| Compound | Symmetry | Case | Theory | Remark | Surface formation energy [J/m2] | experimental value |
|---|---|---|---|---|---|---|
| Nb<sub>2</sub>TiCN<sub>2</sub> | Imm2 | (010) facet, 6.5 Å thick film | PBEsol | - | 1.65 | - |
| ordered Sc<sub>0.6</sub>In<sub>0.4</sub>N | I4/mmm | (110) facet, 9.2 Å thick film | r2SCAN | doubtful: it includes the strain energy of another functional's geometry | 1.17 | - |
| Al<sub>2</sub>YN<sub>3</sub> | Cmc2<sub>1</sub> | (110) facet, 5.0 Å thick film | PBEsol | - | 1.68 | - |
| AgCoNiAl3 | P3m1 | (11-20) surface, 8.4 Å film | r2SCAN | doubtful: it includes the strain energy of another functional's geometry | 1.50 | - |
| WNbO<sub>4</sub> | Cmmm | (100) facet, 6.9 Å thick film | LDA | - | 1.74 | - |
| TiPdSi2 | Pmn21 | (100) surface, 5.9 Å film | PBEsol | - | 1.41 | - |
| BaCu2S2 | I4/mmm | (100) surface, 7.7 Å film | rev-vdW-DF2 | doubtful: it includes the strain energy of another functional's geometry | 0.83 | - |
| ZnMnCdTe<sub>3</sub> | Imm2 | (010) facet, 4.4 Å thick film | PBEsol | - | 0.30 | - |
| fct PtCo | - | (110) facet, 5.7 Å thick film | rVV10 | doubtful: it includes the strain energy of another functional's geometry | 2.35 | - |
| SiO<sub>2</sub> | I4<sub>1</sub>/amd | (100) facet, 3.5 Å thick film | PBEsol | - | 1.00 | SiO2 (amorphous): mean surface energy 0.26 J/m² (296 K, total surface energy, anhydrous, heat of solution) |
| Sn<sub>4</sub>C<sub>3</sub>Ge | R3m | (11-20) facet, 9.4 Å thick film | PET-MAD-S 1.6 (machine-learned potential) | - | 1.09 | - |
| HfN | P6<sub>3</sub>/mmc | (10-10) facet, 10.9 Å thick film | PBEsol | - | 2.57 | - |